MgCuPI (space group Pmm2)
functional: DFT (PBE)
mean density of states in a window of roughly ±0.2 eV centred on E$_{F}$: 0.494 states/eV per atom
average electron speed at the Fermi level: 3.217 10⁵ m/s

SrZnTaO4 (space group I4mm), on the lattice of SrZnRuO4
functional: DFT (PBEsol)
mean density of states in a window of roughly ±0.2 eV centred on E$_{F}$: 0.292 states/eV per atom

Li$_{3}$Pb (space group Fm-3m), lattice parameters set to Li$_{3}$Ga values
functional: PBE+D3
mean density of states in a window of roughly ±0.2 eV centred on E$_{F}$: 0.252 states/eV per atom
average electron speed at the Fermi level: 10.07 10⁵ m/s
isotropic shear modulus μ (Hill approximation): 27.71 GPa
Young's modulus (Voigt–Reuss–Hill average): 70.47 GPa
elastic stiffness constant C$_{11}$: 68.16 GPa
elastic stiffness constant C$_{12}$: 43.04 GPa

MnFeNi$_{6}$ (space group P4/mmm), (001) in-plane biaxial strain of +1.6%, no out-of-plane cell relaxation
functional: WC
mean density of states in a window of roughly ±0.2 eV centred on E$_{F}$: 0.731 states/eV per atom
spin polarisation in the vicinity of the Fermi level: -42.44 %
maximum site-projected spin moment: 3.330 μ_B

breithauptite (nickel antimonide), uniaxial strain ∥ [0001]: +2%
functional: LAK
mean density of states in a window of roughly ±0.2 eV centred on E$_{F}$: 0.450 states/eV per atom
average electron speed at the Fermi level: 6.634 10⁵ m/s
E$_{strained}$ − E$_{unstrained}$: 3.323 meV/atom
uniaxial stress (+ tensile, − compressive): 2.796 GPa

copper(III) oxide (space group Pn-3m)
functional: TPSS
mean density of states in a window of roughly ±0.2 eV centred on E$_{F}$: 0.864 states/eV per atom

FePdNi$_{6}$ (space group P4/mmm)
functional: DFT (PBEsol)
mean density of states in a window of roughly ±0.2 eV centred on E$_{F}$: 1.154 states/eV per atom
spin polarisation in the vicinity of the Fermi level: -66.16 %
maximum site-projected spin moment: 2.777 μ_B

Ni3Cu3Sn2 (space group Pmm2), +1% uniaxial strain along [001], other dimensions held
functional: DFT (PBEsol)
mean density of states in a window of roughly ±0.2 eV centred on E$_{F}$: 0.522 states/eV per atom
E$_{strained}$ − E$_{unstrained}$: 0.769 meV/atom
uniaxial stress (+ tensile, − compressive): 2.054 GPa

WRuIrCo (space group Pmmm), uniaxial strain ∥ [100]: +0.75%
functional: DFT (PBEsol)
mean density of states in a window of roughly ±0.2 eV centred on E$_{F}$: 0.531 states/eV per atom
average electron speed at the Fermi level: 4.679 10⁵ m/s
E$_{strained}$ − E$_{unstrained}$: 0.826 meV/atom
uniaxial stress (+ tensile, − compressive): 2.677 GPa

CoNiGeSi (space group Pmc21), +0.75% uniaxial strain along [010]
functional: DFT (PBEsol)
mean density of states in a window of roughly ±0.2 eV centred on E$_{F}$: 0.339 states/eV per atom
E$_{strained}$ − E$_{unstrained}$: 0.347 meV/atom
uniaxial stress (+ tensile, − compressive): 1.148 GPa

TaWIr3Cu (space group R3m)
functional: DFT (PBEsol)
mean density of states in a window of roughly ±0.2 eV centred on E$_{F}$: 0.850 states/eV per atom

WTaSiN (space group Pmm2)
functional: LDA (VWN)
mean density of states in a window of roughly ±0.2 eV centred on E$_{F}$: 0.388 states/eV per atom
average electron speed at the Fermi level: 4.441 10⁵ m/s

RuPtPdNi (space group Pmmm), [001], [010] shear strain component = +4.5%
functional: DFT (PBE)
mean density of states in a window of roughly ±0.2 eV centred on E$_{F}$: 1.508 states/eV per atom

NbCo2 (space group Fd-3m)
functional: LDA (VWN)
mean density of states in a window of roughly ±0.2 eV centred on E$_{F}$: 1.560 states/eV per atom

Na3Pb2 (space group C2/m), +3% shear strain between [001] and [010]
functional: DFT-LDA
remark: doubtful
mean density of states in a window of roughly ±0.2 eV centred on E$_{F}$: 0.303 states/eV per atom

Ba$_{2}$FeI$_{6}$ (space group Fm-3m)
functional: DFT-LDA
mean density of states in a window of roughly ±0.2 eV centred on E$_{F}$: 0.833 states/eV per atom
spin polarisation in the vicinity of the Fermi level: -72.09 %

AuAlSe2 (space group P-3m1)
functional: r2SCAN meta-GGA
mean density of states in a window of roughly ±0.2 eV centred on E$_{F}$: 0.249 states/eV per atom
average electron speed at the Fermi level: 2.980 10⁵ m/s

FeIr2Sn3 (space group Cmmm)
functional: DFT-LDA
mean density of states in a window of roughly ±0.2 eV centred on E$_{F}$: 0.936 states/eV per atom
spin polarisation in the vicinity of the Fermi level: -67.29 %
maximum site-projected spin moment: 1.519 μ_B

ZrPtSe$_{4}$ (space group P-3m1), (0001) biaxial strain, ε = +1.6%
functional: WC
mean density of states in a window of roughly ±0.2 eV centred on E$_{F}$: 0.184 states/eV per atom

Ag$_{2}$Cu$_{2}$Al (space group R3m)
functional: DFT (PBEsol)
remark: doubtful: the k-mesh, or the interpolation on it, may be too coarse
mean density of states in a window of roughly ±0.2 eV centred on E$_{F}$: 0.274 states/eV per atom

MgZrBi$_{2}$ (space group R-3m), uniaxial [0001] strain of +1%, laterally clamped
functional: DFT (PBEsol)
mean density of states in a window of roughly ±0.2 eV centred on E$_{F}$: 0.453 states/eV per atom
average electron speed at the Fermi level: 4.809 10⁵ m/s
E$_{strained}$ − E$_{unstrained}$: 0.745 meV/atom
uniaxial stress (+ tensile, − compressive): 0.800 GPa

CaF2-type nickel disilicide, (001) in-plane biaxial strain of +1.5%, no out-of-plane cell relaxation
functional: DFT (PBE)
mean density of states in a window of roughly ±0.2 eV centred on E$_{F}$: 0.308 states/eV per atom
average electron speed at the Fermi level: 6.944 10⁵ m/s
E$_{strained}$ − E$_{unstrained}$: 5.245 meV/atom
mean in-plane normal stress in the tension-positive convention: 4.099 GPa

PbGa$_{5}$P$_{4}$ (space group R3m)
functional: DFT (PBE)
mean density of states in a window of roughly ±0.2 eV centred on E$_{F}$: 0.093 states/eV per atom

WMo2 (space group P-3m1), +2.4% biaxial strain in the (0001) plane
functional: r2SCAN meta-GGA
mean density of states in a window of roughly ±0.2 eV centred on E$_{F}$: 0.522 states/eV per atom
average electron speed at the Fermi level: 7.499 10⁵ m/s
E$_{strained}$ − E$_{unstrained}$: 26.26 meV/atom
mean in-plane normal stress in the tension-positive convention: 10.89 GPa

ZrWSiN (space group R3m), at a pressure of 20 GPa
functional: DFT (PBE)
mean density of states in a window of roughly ±0.2 eV centred on E$_{F}$: 0.555 states/eV per atom
average electron speed at the Fermi level: 3.973 10⁵ m/s

ordered Zr$_{0.5}$Ti$_{0.5}$N (space group R-3m), (0001) biaxial strain, ε = -2.4%
functional: r2SCAN meta-GGA
mean density of states in a window of roughly ±0.2 eV centred on E$_{F}$: 0.370 states/eV per atom

PbSiCSn (space group P3m1)
functional: DFT (PBEsol)
mean density of states in a window of roughly ±0.2 eV centred on E$_{F}$: 0.326 states/eV per atom

ordered Si$_{0.5}$Ge$_{0.25}$Sn$_{0.25}$ (space group R3m), (10-10) biaxial strain, ε = +1.5%
functional: DFT-LDA
mean density of states in a window of roughly ±0.2 eV centred on E$_{F}$: 0.064 states/eV per atom

NiAs-type CrTe (space group P63/mmc)
functional: DFT (PBE)
remark: not the ground state
mean density of states in a window of roughly ±0.2 eV centred on E$_{F}$: 1.252 states/eV per atom
maximum site-projected spin moment: 3.316 μ_B
experiment: ordered moment = 2.45 μB (NiAs type, for Cr)

Hg$_{3}$Sb (space group Pmmm), at a pressure of 8 GPa
functional: PBE+D3(BJ)
mean density of states in a window of roughly ±0.2 eV centred on E$_{F}$: 0.430 states/eV per atom
average electron speed at the Fermi level: 9.558 10⁵ m/s

Y$_{2}$PdInSi$_{4}$ (space group P4/mmm)
functional: DFT (PBE)
mean density of states in a window of roughly ±0.2 eV centred on E$_{F}$: 0.467 states/eV per atom

Ta$_{2}$F (space group Fmmm)
functional: r2SCAN meta-GGA
mean density of states in a window of roughly ±0.2 eV centred on E$_{F}$: 0.542 states/eV per atom
average electron speed at the Fermi level: 5.391 10⁵ m/s